Simulation summary

* Sr3BP3 (space group P63/m, hexagonal), (11-20) surface plane: r2SCAN ionization energy 3.3 eV
* Zr3Al3C5 (space group P63/mmc): r2SCAN+rVV10 shear modulus 167 GPa, Young's modulus 396 GPa; vs lab value: shear modulus = 157 GPa (ceramic), Young's modulus = 374 GPa (ceramic)
* phosphoryl trifluoride (space group P-3m1, trigonal): HSE06 computed least direct gap 8.18 eV
* NaPd3Hg5 (space group P6/mmm, hexagonal): r2SCAN volume 22 Å³ per atom
* NaBeP (space group P4/nmm): r2SCAN+rVV10 density 2.24 g/cm³, energy above competing phases 20 meV/atom, cohesive energy 3.42 eV/atom
* HfZrCu (space group C2/m, monoclinic), (310) surface plane: r2SCAN surface energy 1.8 J/m²
* ScTe3 (space group Cmcm, orthorhombic): r2SCAN+rVV10 formation energy -0.8 eV per atom
* LuCoH3 (space group Cmcm, orthorhombic): r2SCAN bulk modulus 112 GPa
* CaNiCo2O6 (space group Cmcm, orthorhombic), (001) surface plane, without spin polarization: r2SCAN+rVV10 surface energy 1.4 J/m²
* Ba2Y2O5 (space group C2/m, monoclinic): r2SCAN with the gap of HSE06, with independent particles film's extinction coefficient k at 193 nm 0.36, film's refractive index n at 193 nm 2.53
* Sc3Al4Se (space group P4/mmm, tetragonal), spin-orbit: if heavy: r2SCAN phonon-limited resistivity at 300 K along the best direction 19.80 μΩ cm, ratio of the highest to the lowest resistivity by direction 1.23, phonon-limited resistivity at 77 K by Ziman's formula in r2SCAN, with any correction for spin-orbit coupling 2.40 μΩ cm, rise of the phonon-limited resistivity with temperature at 300 K in r2SCAN, with any correction for spin-orbit coupling 0.388 % per K, Drude lifetime of the electrons at 300 K in r2SCAN, with any correction for spin-orbit coupling 18.7 fs, plasma energy in r2SCAN, with any correction for spin-orbit coupling 3.52 eV
* LuInS2 (space group R-3m): r2SCAN+rVV10 computed band gap 0.9 eV